Relaxed structures from a DFT study of an uncharged 180° domain wall in an SnS-type monolayer of GeSe; at -2% strain along the armchair axis with the other axis held

They can include metastable forms, forms that only their symmetry keeps from distorting, and reference structures, such as a clean host or a free molecule. Many lattices were held, and may come from another functional.

A free-standing sheet (12 Ge and 12 Se atoms), relaxed in r2SCAN+rVV10:
24
Lattice="4.5234 0 0 0 22.634 0 0 0 17" pbc="T T F"
Se 0.206 0 7.127
Se 0.206 11.317 7.127
Ge 2.922 1.929 7.292
Se 0.275 3.765 7.331
Ge 3.086 5.658 7.264
Se 0.275 7.552 7.331
Ge 2.922 9.388 7.292
Ge 2.013 13.246 7.292
Se 0.136 15.082 7.331
Ge 1.848 16.975 7.264
Se 0.136 18.869 7.331
Ge 2.013 20.705 7.292
Ge 0.206 0 9.581
Ge 0.206 11.317 9.581
Se 2.486 1.829 9.739
Se 2.564 5.658 9.727
Se 2.486 9.488 9.739
Se 2.449 13.146 9.739
Se 2.37 16.975 9.727
Se 2.449 20.805 9.739
Ge 0.817 3.776 9.789
Ge 0.817 7.541 9.789
Ge 4.118 15.093 9.789
Ge 4.118 18.858 9.789

A free-standing sheet (12 Ge and 12 Se atoms), relaxed in r2SCAN+rVV10:
24
Lattice="4.5234 0 0 0 22.634 0 0 0 17" pbc="T T F"
Ge 2.732 1.886 7.214
Ge 2.732 5.658 7.214
Ge 2.732 9.431 7.214
Ge 2.732 13.203 7.214
Ge 2.732 16.975 7.214
Ge 2.732 20.748 7.214
Se 4.465 0 7.317
Se 4.465 3.772 7.317
Se 4.465 7.545 7.317
Se 4.465 11.317 7.317
Se 4.465 15.089 7.317
Se 4.465 18.862 7.317
Se 2.203 1.886 9.683
Se 2.203 5.658 9.683
Se 2.203 9.431 9.683
Se 2.203 13.203 9.683
Se 2.203 16.975 9.683
Se 2.203 20.748 9.683
Ge 0.47 0 9.786
Ge 0.47 3.772 9.786
Ge 0.47 7.545 9.786
Ge 0.47 11.317 9.786
Ge 0.47 15.089 9.786
Ge 0.47 18.862 9.786

A free-standing sheet (12 Ge and 12 Se atoms), relaxed in r2SCAN+rVV10:
24
Lattice="4.5234 0 0 0 22.634 0 0 0 17" pbc="T T F"
Ge 3.113 5.691 7.232
Se 0.362 11.271 7.177
Ge 1.822 17.008 7.232
Se 0.049 22.588 7.177
Se 0.314 3.779 7.276
Se 0.32 7.559 7.311
Ge 3.023 9.443 7.255
Se 0.098 15.096 7.276
Se 0.091 18.876 7.311
Ge 1.912 20.76 7.255
Ge 2.932 2.001 7.364
Ge 2.002 13.318 7.364
Ge 0.671 11.202 9.636
Ge 4.264 22.519 9.636
Ge 0.761 3.76 9.745
Se 2.582 5.644 9.689
Se 2.575 9.424 9.724
Ge 4.174 15.077 9.745
Se 2.353 16.961 9.689
Se 2.359 20.741 9.724
Se 2.624 1.932 9.823
Ge 0.851 7.512 9.768
Se 2.311 13.249 9.823
Ge 4.084 18.829 9.768

A free-standing sheet (20 Ge and 20 Se atoms), relaxed in r2SCAN+rVV10:
40
Lattice="4.5234 0 0 0 37.7233 0 0 0 17" pbc="T T F"
Se 0.206 0 7.11
Se 0.206 18.862 7.11
Ge 3.107 5.696 7.244
Ge 3.12 9.431 7.241
Ge 3.107 13.166 7.244
Ge 1.828 24.558 7.244
Ge 1.815 28.292 7.241
Ge 1.828 32.027 7.244
Ge 2.933 1.944 7.273
Se 0.281 3.787 7.324
Se 0.332 7.559 7.333
Se 0.332 11.303 7.333
Se 0.281 15.075 7.324
Ge 2.933 16.918 7.273
Ge 2.002 20.805 7.273
Se 0.13 22.648 7.324
Se 0.079 26.42 7.333
Se 0.079 30.165 7.333
Se 0.13 33.937 7.324
Ge 2.002 35.78 7.273
Ge 0.206 0 9.562
Ge 0.206 18.862 9.562
Se 2.488 1.836 9.718
Se 2.583 5.675 9.711
Se 2.593 9.431 9.712
Se 2.583 13.187 9.711
Se 2.488 17.025 9.718
Se 2.447 20.698 9.718
Se 2.352 24.536 9.711
Se 2.341 28.292 9.712
Se 2.352 32.049 9.711
Se 2.447 35.887 9.718
Ge 0.831 3.794 9.781
Ge 0.855 7.558 9.805
Ge 0.855 11.304 9.805
Ge 0.831 15.068 9.781
Ge 4.103 22.656 9.781
Ge 4.079 26.419 9.805
Ge 4.079 30.166 9.805
Ge 4.103 33.929 9.781

A free-standing sheet (20 Ge and 20 Se atoms), relaxed in r2SCAN+rVV10:
40
Lattice="4.5234 0 0 0 37.7233 0 0 0 17" pbc="T T F"
Ge 2.732 1.886 7.214
Ge 2.732 5.659 7.214
Ge 2.732 9.431 7.214
Ge 2.732 13.203 7.214
Ge 2.732 16.975 7.214
Ge 2.732 20.748 7.214
Ge 2.732 24.52 7.214
Ge 2.732 28.292 7.214
Ge 2.732 32.065 7.214
Ge 2.732 35.837 7.214
Se 4.465 0 7.317
Se 4.465 3.772 7.317
Se 4.465 7.545 7.317
Se 4.465 11.317 7.317
Se 4.465 15.089 7.317
Se 4.465 18.862 7.317
Se 4.465 22.634 7.317
Se 4.465 26.406 7.317
Se 4.465 30.179 7.317
Se 4.465 33.951 7.317
Se 2.203 1.886 9.683
Se 2.203 5.659 9.683
Se 2.203 9.431 9.683
Se 2.203 13.203 9.683
Se 2.203 16.975 9.683
Se 2.203 20.748 9.683
Se 2.203 24.52 9.683
Se 2.203 28.292 9.683
Se 2.203 32.065 9.683
Se 2.203 35.837 9.683
Ge 0.47 0 9.786
Ge 0.47 3.772 9.786
Ge 0.47 7.545 9.786
Ge 0.47 11.317 9.786
Ge 0.47 15.089 9.786
Ge 0.47 18.862 9.786
Ge 0.47 22.634 9.786
Ge 0.47 26.406 9.786
Ge 0.47 30.179 9.786
Ge 0.47 33.951 9.786

A free-standing sheet (20 Ge and 20 Se atoms), relaxed in r2SCAN+rVV10:
40
Lattice="4.5234 0 0 0 37.7233 0 0 0 17" pbc="T T F"
Ge 3.154 9.44 7.217
Ge 3.147 13.176 7.207
Ge 3.046 16.965 7.224
Se 0.37 18.811 7.165
Ge 1.78 28.302 7.217
Ge 1.788 32.038 7.207
Ge 1.889 35.827 7.224
Se 0.041 37.673 7.165
Se 0.326 3.798 7.307
Ge 3.133 5.717 7.251
Se 0.369 7.568 7.319
Se 0.367 11.309 7.31
Se 0.33 15.07 7.294
Se 0.085 22.659 7.307
Ge 1.801 24.578 7.251
Se 0.042 26.43 7.319
Se 0.044 30.171 7.31
Se 0.081 33.932 7.294
Ge 2.942 2.017 7.379
Ge 1.992 20.879 7.379
Ge 0.68 18.73 9.621
Ge 4.254 37.592 9.621
Se 2.592 5.678 9.706
Se 2.629 9.439 9.69
Se 2.631 13.179 9.681
Ge 0.872 15.031 9.749
Se 2.588 16.95 9.693
Se 2.343 24.539 9.706
Se 2.306 28.301 9.69
Se 2.304 32.041 9.681
Ge 4.063 33.893 9.749
Se 2.347 35.812 9.693
Se 2.632 1.937 9.835
Ge 0.784 3.782 9.776
Ge 0.885 7.572 9.793
Ge 0.893 11.308 9.783
Se 2.303 20.799 9.835
Ge 4.151 22.644 9.776
Ge 4.05 26.433 9.793
Ge 4.042 30.169 9.783

A free-standing sheet (12 Ge and 12 Se atoms), relaxed in PBEsol:
24
Lattice="3.9892 0 0 0 23.6598 0 0 0 17" pbc="T T F"
Se 0.088 0 7.164
Se 0.088 3.943 7.164
Se 0.088 7.887 7.164
Se 0.088 11.83 7.164
Se 0.088 15.773 7.164
Se 0.088 19.717 7.164
Ge 2.269 1.972 7.337
Ge 2.269 5.915 7.337
Ge 2.269 9.858 7.337
Ge 2.269 13.802 7.337
Ge 2.269 17.745 7.337
Ge 2.269 21.688 7.337
Ge 0.275 0 9.663
Ge 0.275 3.943 9.663
Ge 0.275 7.887 9.663
Ge 0.275 11.83 9.663
Ge 0.275 15.773 9.663
Ge 0.275 19.717 9.663
Se 2.083 1.972 9.836
Se 2.083 5.915 9.836
Se 2.083 9.858 9.836
Se 2.083 13.802 9.836
Se 2.083 17.745 9.836
Se 2.083 21.688 9.836

A free-standing sheet (12 Ge and 12 Se atoms), relaxed in PBEsol:
24
Lattice="3.9892 0 0 0 23.6598 0 0 0 17" pbc="T T F"
Se 0.182 0 7.155
Se 0.181 3.943 7.156
Se 0.182 7.887 7.156
Se 0.181 11.83 7.155
Se 0.182 15.773 7.156
Se 0.181 19.717 7.156
Ge 2.175 1.972 7.349
Ge 2.176 5.915 7.349
Ge 2.175 9.858 7.348
Ge 2.176 13.802 7.349
Ge 2.176 17.745 7.349
Ge 2.177 21.688 7.348
Ge 0.182 0 9.651
Ge 0.181 3.943 9.652
Ge 0.181 7.887 9.651
Ge 0.181 11.83 9.651
Ge 0.182 15.773 9.652
Ge 0.181 19.717 9.651
Se 2.175 1.971 9.845
Se 2.176 5.915 9.844
Se 2.176 9.859 9.844
Se 2.177 13.801 9.845
Se 2.176 17.745 9.844
Se 2.176 21.689 9.844

A free-standing sheet (20 Ge and 20 Se atoms), relaxed in PBEsol:
40
Lattice="3.9892 0 0 0 39.433 0 0 0 17" pbc="T T F"
Se 0.087 0 7.165
Se 0.087 3.943 7.165
Se 0.087 7.887 7.165
Se 0.087 11.83 7.165
Se 0.087 15.773 7.165
Se 0.087 19.717 7.165
Se 0.087 23.66 7.165
Se 0.087 27.603 7.165
Se 0.087 31.546 7.165
Se 0.087 35.49 7.165
Ge 2.27 1.972 7.337
Ge 2.27 5.915 7.337
Ge 2.27 9.858 7.337
Ge 2.27 13.802 7.337
Ge 2.27 17.745 7.337
Ge 2.27 21.688 7.337
Ge 2.27 25.631 7.337
Ge 2.27 29.575 7.337
Ge 2.27 33.518 7.337
Ge 2.27 37.461 7.337
Ge 0.276 0 9.663
Ge 0.276 3.943 9.663
Ge 0.276 7.887 9.663
Ge 0.276 11.83 9.663
Ge 0.276 15.773 9.663
Ge 0.276 19.717 9.663
Ge 0.276 23.66 9.663
Ge 0.276 27.603 9.663
Ge 0.276 31.546 9.663
Ge 0.276 35.49 9.663
Se 2.082 1.972 9.835
Se 2.082 5.915 9.835
Se 2.082 9.858 9.835
Se 2.082 13.802 9.835
Se 2.082 17.745 9.835
Se 2.082 21.688 9.835
Se 2.082 25.631 9.835
Se 2.082 29.575 9.835
Se 2.082 33.518 9.835
Se 2.082 37.461 9.835

A free-standing sheet (20 Ge and 20 Se atoms), relaxed in PBEsol:
40
Lattice="3.9892 0 0 0 39.433 0 0 0 17" pbc="T T F"
Se 0.179 0.001 7.155
Se 0.19 3.942 7.157
Se 0.198 7.885 7.157
Se 0.2 11.83 7.158
Se 0.195 15.775 7.156
Se 0.184 19.718 7.155
Se 0.173 23.659 7.157
Se 0.165 27.602 7.157
Se 0.163 31.547 7.158
Se 0.168 35.491 7.156
Ge 2.194 1.972 7.349
Ge 2.246 5.914 7.347
Ge 2.276 9.858 7.346
Ge 2.264 13.802 7.347
Ge 2.222 17.745 7.347
Ge 2.158 21.688 7.349
Ge 2.106 25.631 7.347
Ge 2.076 29.575 7.346
Ge 2.088 33.518 7.347
Ge 2.13 37.461 7.347
Ge 0.164 0 9.651
Ge 0.228 3.943 9.653
Ge 0.269 7.887 9.653
Ge 0.281 11.83 9.654
Ge 0.251 15.774 9.653
Ge 0.199 19.717 9.651
Ge 0.135 23.66 9.653
Ge 0.094 27.603 9.653
Ge 0.081 31.546 9.654
Ge 0.112 35.49 9.653
Se 2.178 1.971 9.845
Se 2.189 5.914 9.844
Se 2.194 9.858 9.842
Se 2.192 13.803 9.843
Se 2.185 17.746 9.843
Se 2.174 21.687 9.845
Se 2.163 25.63 9.844
Se 2.157 29.575 9.842
Se 2.159 33.519 9.843
Se 2.167 37.463 9.843

A free-standing sheet (12 Ge and 12 Se atoms), relaxed in LDA:
24
Lattice="3.9453 0 0 0 23.4758 0 0 0 17" pbc="T T F"
Se 0.092 0 7.172
Se 0.092 3.913 7.172
Se 0.092 7.825 7.172
Se 0.092 11.738 7.172
Se 0.092 15.651 7.172
Se 0.092 19.563 7.172
Ge 2.239 1.956 7.339
Ge 2.239 5.869 7.339
Ge 2.239 9.782 7.339
Ge 2.239 13.694 7.339
Ge 2.239 17.607 7.339
Ge 2.239 21.519 7.339
Ge 0.267 0 9.661
Ge 0.267 3.913 9.661
Ge 0.267 7.825 9.661
Ge 0.267 11.738 9.661
Ge 0.267 15.651 9.661
Ge 0.267 19.563 9.661
Se 2.065 1.956 9.828
Se 2.065 5.869 9.828
Se 2.065 9.782 9.828
Se 2.065 13.694 9.828
Se 2.065 17.607 9.828
Se 2.065 21.519 9.828

A free-standing sheet (12 Ge and 12 Se atoms), relaxed in LDA:
24
Lattice="3.9453 0 0 0 23.4758 0 0 0 17" pbc="T T F"
Se 0.18 0 7.164
Se 0.179 3.912 7.165
Se 0.18 7.825 7.165
Se 0.179 11.738 7.164
Se 0.18 15.65 7.165
Se 0.179 19.563 7.165
Ge 2.152 1.956 7.349
Ge 2.152 5.869 7.349
Ge 2.152 9.781 7.349
Ge 2.152 13.694 7.349
Ge 2.152 17.607 7.349
Ge 2.152 21.519 7.349
Ge 0.18 0 9.651
Ge 0.179 3.913 9.651
Ge 0.179 7.825 9.651
Ge 0.179 11.738 9.651
Ge 0.18 15.651 9.651
Ge 0.179 19.563 9.651
Se 2.152 1.956 9.836
Se 2.152 5.869 9.835
Se 2.152 9.782 9.835
Se 2.152 13.694 9.836
Se 2.152 17.607 9.835
Se 2.152 21.52 9.835

A free-standing sheet (20 Ge and 20 Se atoms), relaxed in LDA:
40
Lattice="3.9453 0 0 0 39.1263 0 0 0 17" pbc="T T F"
Se 0.091 0 7.173
Se 0.091 3.913 7.173
Se 0.091 7.825 7.173
Se 0.091 11.738 7.173
Se 0.091 15.651 7.173
Se 0.091 19.563 7.173
Se 0.091 23.476 7.173
Se 0.091 27.388 7.173
Se 0.091 31.301 7.173
Se 0.091 35.214 7.173
Ge 2.241 1.956 7.339
Ge 2.241 5.869 7.339
Ge 2.241 9.782 7.339
Ge 2.241 13.694 7.339
Ge 2.241 17.607 7.339
Ge 2.241 21.519 7.339
Ge 2.241 25.432 7.339
Ge 2.241 29.345 7.339
Ge 2.241 33.257 7.339
Ge 2.241 37.17 7.339
Ge 0.268 0 9.661
Ge 0.268 3.913 9.661
Ge 0.268 7.825 9.661
Ge 0.268 11.738 9.661
Ge 0.268 15.651 9.661
Ge 0.268 19.563 9.661
Ge 0.268 23.476 9.661
Ge 0.268 27.388 9.661
Ge 0.268 31.301 9.661
Ge 0.268 35.214 9.661
Se 2.063 1.956 9.827
Se 2.063 5.869 9.827
Se 2.063 9.782 9.827
Se 2.063 13.694 9.827
Se 2.063 17.607 9.827
Se 2.063 21.519 9.827
Se 2.063 25.432 9.827
Se 2.063 29.345 9.827
Se 2.063 33.257 9.827
Se 2.063 37.17 9.827

A free-standing sheet (20 Ge and 20 Se atoms), relaxed in LDA:
40
Lattice="3.9453 0 0 0 39.1263 0 0 0 17" pbc="T T F"
Se 0.177 0 7.165
Se 0.184 3.913 7.165
Se 0.186 7.825 7.165
Se 0.186 11.738 7.165
Se 0.184 15.65 7.165
Se 0.181 19.563 7.165
Se 0.175 23.476 7.165
Se 0.173 27.388 7.165
Se 0.172 31.301 7.165
Se 0.174 35.214 7.165
Ge 2.159 1.956 7.349
Ge 2.178 5.869 7.349
Ge 2.19 9.782 7.349
Ge 2.185 13.694 7.349
Ge 2.172 17.606 7.349
Ge 2.145 21.519 7.349
Ge 2.126 25.432 7.349
Ge 2.114 29.345 7.349
Ge 2.119 33.257 7.349
Ge 2.132 37.17 7.349
Ge 0.172 0 9.651
Ge 0.199 3.913 9.651
Ge 0.212 7.826 9.651
Ge 0.217 11.738 9.651
Ge 0.205 15.651 9.651
Ge 0.186 19.563 9.651
Ge 0.159 23.476 9.651
Ge 0.147 27.389 9.651
Ge 0.141 31.301 9.651
Ge 0.153 35.214 9.651
Se 2.154 1.956 9.835
Se 2.157 5.869 9.835
Se 2.159 9.782 9.835
Se 2.158 13.694 9.835
Se 2.156 17.606 9.835
Se 2.15 21.519 9.835
Se 2.147 25.432 9.835
Se 2.145 29.345 9.835
Se 2.146 33.257 9.835
Se 2.148 37.17 9.835
